Simulation summary

Calculations on HfSn3O8 (C2/m, #12) with LAK yield a calculated smallest direct gap of 2.910 eV.